Formula; Space group; System; Functional; Remark; Result
ordered In0.25Ga0.75Te; P3m1; (0001) biaxial strain, ε = -1.6%; LDA; doubtful: the gap is so narrow that the bands may be inverted; m_h* (harmonic average over directions) 0.126 m_0
ordered Sn0.375Si0.625; Pm; -; r2SCAN; -; m_h* (harmonic average over directions) 0.145 m_0
CdZn3S3Se; Cm; (001) biaxial strain, ε = -0.8%; LDA; -; "m_h* (harmonic average over directions) 0.315 m_0; elastic strain energy 0.809 meV per atom; average in-plane normal stress (+ tensile, − compressive) -0.796 GPa"
KLaSiS4; P2_1/m; (001) biaxial strain, ε = -1.2%; r2SCAN; doubtful; m_h* (harmonic average over directions) 0.671 m_0